formula  space group  functional  result
V3B8  C2/m  r²SCAN  incompressibility 279 GPa
Cu6SnO8  Fm-3m  r²SCAN+U  ΔHf -1.0 eV per atom